Simulation summary

compound & symmetry & system & method & remark & relaxed work of separation W_sep (both surfaces combined) [J/m^2] \\
\hline
cobalt metal & P63/mmc, hexagonal & (0001) cleavage with In replacing Co atoms at the fracture plane, Γ_In = 4.78 nm⁻² (1 per 4 primitive 2D cells), cell charge q = 0, cleaved between atomic planes spaced by 1.98 Å & RPBE on rescaled PBEsol geometries & not checked against measurements & 2.20 \\